Computed values

clean tungsten (110) surface, reaction C3H7O* + H2 → iPrOH + H* at a full inhibitor layer of isopropanol (bound by iPrOH → C3H7O* + ½ H2; 4.0 per nm²), 1.48 nm² supercell, gas pressure 10 Pa by transition-state theory on r2SCAN+rVV10 (remark: this method missed its lab check on layers' densities and losses; a barrierless path may exist; a higher saddle may lie on the way; the loss may only thin the layer) → base-10 logarithm of the per-site net rate in s⁻¹ at 150 °C, assuming no competing reactions -8.8, base-10 logarithm of the per-site net rate in s⁻¹ at 250 °C, assuming no competing reactions -4.2, base-10 logarithm of the per-site net rate in s⁻¹ at 350 °C, assuming no competing reactions -1.3, base-10 logarithm of the per-site net rate in s⁻¹ at 450 °C, assuming no competing reactions 0.4